We ran HSEsol on the (110) surface of WMoSi2 (P4mm) (13.4 Å film) (remark: doubtful: it includes the strain energy of another functional's geometry) and found that its surface formation energy is 2.66 J/m². We ran rev-vdW-DF2 on a (010) slab of Sr₃As₂ (No. 71) (11.9 Å thick) (remark: doubtful: it includes the strain energy of another functional's geometry) and found that its surface formation energy is 0.48 J/m². When a (001) slab of Au₅Ag₂In₃ (No. 15) (5.2 Å thick) is calculated with MACE-MPA-0 (machine-learned potential), the surface formation energy is 0.53 J/m². We ran r²SCAN on a (100) slab of Y₂GaSi₂ (No. 71) (6.0 Å thick) and found that its surface formation energy is 1.40 J/m². When a (11-20) slab of Pd₂CuAl₃ (No. 164) (8.5 Å thick) is calculated with HSE (remark: doubtful: it includes the strain energy of another functional's geometry), the surface formation energy is 1.29 J/m². When a (110) slab of SrPtIn₄ (No. 63) (13.2 Å thick) is calculated with BEEF-vdW (remark: doubtful: it includes the strain energy of another functional's geometry), the surface formation energy is 0.68 J/m². We ran r²SCAN on a (100) slab of MoAl (No. 129) (6.4 Å thick) and found that its surface formation energy is 2.72 J/m². We ran PET-OMat-S (machine-learned potential) on the (11-20) surface of RbScTe2 (R-3m) (6.4 Å film) and found that its surface formation energy is 0.35 J/m². When a (100) slab of ZrMo₄ (No. 87) (14.3 Å thick) is calculated with r2SCAN+rVV10, the surface formation energy is 3.00 J/m². When a (100) slab of Nb₂WTiO₈ (No. 65) (3.4 Å thick) is calculated with r2SCAN+D3(BJ)-ATM (remark: doubtful: it includes the strain energy of another functional's geometry), the surface formation energy is 1.54 J/m². We ran r2SCAN+rVV10 on a (100) slab of ε-HFeO₂ (No. 31) (8.3 Å thick) (remark: doubtful: it includes the strain energy of another functional's geometry) and found that its surface formation energy is 1.35 J/m². In the lab, HFeO2 (lepidocrocite (γ), Cmcm) shows a mean surface energy of 0.62 J/m² (surface enthalpy, unhydrated surface). When the (010) surface of Nb2Ni2GeSi (Pmc21) (21.3 Å film) is calculated with GGA-PBEsol, the surface formation energy is 2.59 J/m².